Computed values

## orthorhombic diruthenium trisilicide, O interstitial defect (Oᵢ)
DFT (r2SCAN) results
binding energy of one added O atom: 0.06 eV
volume that one added O atom takes up: 9.6 Å³
change of the cell's net moment with one O atom added: 0.00 μB

## Ni₅Pd₇ (403̄) surface (C2/m, No. 12)
DFT (r2SCAN) results
work function: 4.68 eV

## hafnium(I) chloride (R3̄m, No. 166)
DFT (r2SCAN) results
formation energy: -1.48 eV per atom

## CoMoC2O4N2H8 (P21/c)
r2SCAN+rVV10 results
barrier to sliding: 7.67 meV/Å²
barrier to sliding, at the harder gap if there are two: 7.67 meV/Å²

## Sc₅Se₇ (P1̄, No. 2)
r2SCAN+rVV10 results
magnetic moment: 0.00 μB per atom

## KPb₃₁Se₃₂ (Pm3̄m, No. 221)
r2SCAN+rVV10 results
magnetic moment: 0.00 μB per atom

## MgZn₂O₃ (310) surface (Cmc2₁, No. 36)
r2SCAN+rVV10 results
surface energy: 1.40 J/m²

## MgCdSi2P4 (I-4), Sb on Si's site
r2SCAN, against HSE06's band edges results
defect's donor level, below the conduction-band bottom: 0.24 eV
defect's deepest level, from the nearer band edge: 0.24 eV
defect's classical barrier to capture: 2.11 eV